DFT results

r²SCAN+rVV10 predicts that hexagonal BN(0001) deposited on fluorite-type NiSi2(111) (remark: this method missed its lab check) has a total (electronic + ionic) dielectric constant of the film's bulk phase along the interface normal of 3.34 and a high-frequency relative permittivity ε∞ of the film's bulk crystal along the interface normal of 2.77.

r2SCAN gives the Ge/Si0.25Ge0.75(001) heterojunction with an interfacial Ge or Si atom replaced by Zn (1.59×10¹⁴ per cm²) (remark: the alloy is an ordered stand-in) an energy change on moving the impurity from the main interface site to a substitutional site in the first germanium atomic layer of 0.02 eV, a ΔE (substituting for Ge in Ge atomic layer 2, relative to the main interface site) of 0.00 eV and an E(Ge site, interior of Ge) − E(main interface site) of -0.04 eV.

r²SCAN+rVV10 predicts that cubic InP(110) deposited on monoclinic As2Te3(201) has a work of separation of 0.32 J m-2, a minimum distance across the interface d_min of 2.50 Å and an interface dipole (ID) of 0.28 eV.

r2SCAN gives a crystalline TaZn electrode on HfO2, with 7 O/nm² at the interface (remark: a learned potential made the glass; this method failed its lab check) an effective gate work function φm,eff of 4.054 eV.

r²SCAN+rVV10 with HSE06 band edges gives orthorhombic FeAl3Si2(001) deposited on orthorhombic BiInO3(110) (remark: this method failed a lab check: a barrier's change between two metals on one substrate) a p-type Schottky barrier of 2.81 eV.

r²SCAN+rVV10 with HSE06 band edges predicts that wurtz-stannite Cu2HgSiS4(010) grown on orthorhombic Sr3As4(010) has a valence band discontinuity ΔEv (positive if higher in the film) of -0.60 eV and a conduction band discontinuity ΔEc (positive if higher in the film) of -0.09 eV.

r²SCAN+rVV10 gives cubic RuAl(110) deposited on cubic Gd3Ga5O12(110) a minimum distance across the interface d_min of 1.80 Å and an interface dipole (ID) of 1.92 eV.

a dielectric-dependent hybrid + SOC gives K0.5Na0.5Ta0.25Nb0.75O3/KNbO3 on K0.5Na0.5Ta0.25Nb0.75O3(001) a valence band discontinuity ΔEv (positive if higher in the first layer) of -0.034 eV, a theoretical band gap Eg of the first layer of 3.202 eV and a theoretical band gap Eg of the second layer of 2.955 eV.

r²SCAN+rVV10 gives cubic MgPd(110) deposited on orthorhombic PdS2(001) (remark: this method failed a lab check: work of separation) a work of separation of 0.99 J m-2.

r²SCAN+rVV10 predicts that P-3m1 Ag2BaS2(0001) on R3m MoS2(0001) has a work of separation of 0.54 J m-2, a minimum distance across the interface d_min of 2.58 Å and an interface dipole (ID) of 0.09 eV.

r²SCAN with HSE06 band edges gives a ZrNi/6H-SiC(000-1) Schottky junction (remark: this method failed its lab check) an n-type Schottky barrier of 1.74 eV and a p-type Schottky barrier of 1.17 eV.

r²SCAN with HSE06 band edges gives an YPt2/BP(001) Schottky junction (remark: this method failed its lab check) an n-type Schottky barrier of 1.02 eV and a p-type Schottky barrier of 0.93 eV.

r²SCAN with hybrid band edges predicts that amorphous Sn0.6Nb0.4O2.2 on monolayer WS2 (remark: a learned potential made the glass; this method failed its lab check) has a conduction-band offset ΔEc (insulator relative to the semiconductor) of -0.591 eV and a valence-band offset ΔEv (barrier for holes) of 2.825 eV.

r²SCAN+rVV10 gives marcasite-type CuSe2(001) deposited on monoclinic Cu2SnS3(010) (remark: this method failed a lab check: work of separation) a work of separation of 0.72 J m-2.

r²SCAN+rVV10 with HSE06 band edges gives orthorhombic PdSe2(001) grown on cubic MgAl2O4(100) a valence band discontinuity ΔEv (positive if higher in the film) of 3.59 eV.

r²SCAN+rVV10 gives R-3m MgAl2Se4(0001) on P63/mmc InGaO3(0001) a work of separation of 0.24 J m-2, a minimum distance across the interface d_min of 3.19 Å and an interface dipole (ID) of -0.23 eV.